We ran r²SCAN on ScPdAu₄ (space group C2/m) and found that its ε2 at 3 eV excluding the intraband (Drude) term is 15 and its ε2 at 5 eV excluding the intraband (Drude) term is 8.4.